PBEsol predicts that K2N2Cl (space group C2/m) has a θD^el of 265.0 K. PBEsol predicts that LuBiO4 (space group P2/c, #13) has a θD^el of 242.2 K. MACE-MPA-0 (machine-learned potential) gives ordered GaP0.2As0.4Sb0.4 (space group Cm, #8) a θD^el of 275.6 K. PBEsol gives W6Ag (space group C2/m) a θD^el of 327.6 K. PBEsol gives Ti3Ru (space group Cmcm) a θD^el of 401.5 K. PBEsol gives Pd4Ag3 (space group Immm) a θD^el of 292.3 K. PBEsol predicts that ordered Sr0.5Ca1.5Ge (space group Pmc21, #26) has a θD^el of 276.6 K. HSE06 predicts that Cs2K2CdAsP (space group R3m, #160) has a θD^el of 132.6 K. HSE06 predicts that Na2MnBr2Cl2 (space group Pmm2, #25) has a θD^el of 206.8 K. PBEsol predicts that RbHI2 (space group I4/mcm, #140) has a θD^el of 115.3 K. PET-MAD-S 1.6 (machine-learned potential) predicts that ordered Sc8Se0.5S0.5 (space group P-62m, #189) has a θD^el of 416.0 K. SG4 predicts that ZrBi (space group P4/nmm, #129) has a θD^el of 244.8 K. PBEsol predicts that Nb2NiSi2 (space group C2/m, #12) has a θD^el of 593.9 K. PET-OMat-S (machine-learned potential) gives FeNiB (space group Ima2, #46) a θD^el of 562.3 K. PBEsol predicts that WIr2Al8 (space group Immm, #71) has a θD^el of 467.0 K. PET-OMat-S+D3(BJ) (machine-learned potential) predicts that MgZnPbMnO6 (space group R3) has a θD^el of 477.8 K. r2SCAN gives BaPtGaSnGe (space group Aem2, #39) a θD^el of 247.2 K. MACE-MPA-0+D3(BJ) (machine-learned potential) predicts that Al3PAs2 (space group Imm2, #44) has a θD^el of 404.0 K. MACE-MPA-0 (machine-learned potential) predicts that Hf4ON4 (space group I4/m) has a θD^el of 438.4 K. HSE06 predicts that Ag2Al2S2TeSe (space group P1) has a θD^el of 239.8 K. EAM (force field) gives Pd2Ni3 (space group Pm, #6) a θD^el of 298.9 K. r2SCAN predicts that Nb2Al3Pt3 (space group Pmmn, #59) has a θD^el of 355.0 K. PBEsol gives Ta5Cr (space group Cmmm, #65) a θD^el of 245.8 K. PBEsol predicts that Tl4ZrTe4 (space group C2/m, #12) has a θD^el of 122.8 K.